Computed values

Crystal; Case; Theory; Remark; Result
gaseous Zr(NH2)(NMe2); name: amido(dimethylamido)zirconium; ωB97X-D3(BJ); a ground state's spin is unsure; "shortest Zr–N bond length (central atom to ligand) 2.006 angstrom; longest centre–ligand distance r_max(Zr–N) 2.020 angstrom; angle subtended at Zr by two N atoms 125 °"
gaseous Zr(NEtMe)4⁺; doublet, cation of: tetrakis(ethylmethylamido)zirconium (TEMAZ); ωB97X-D3(BJ); -; "shortest Zr–N bond length (central atom to ligand) 2.007 angstrom; longest centre–ligand distance r_max(Zr–N) 2.273 angstrom; smallest angle subtended at zirconium by two bonded nitrogen atoms 101 °; θ_max(N–Zr–N) 116 °"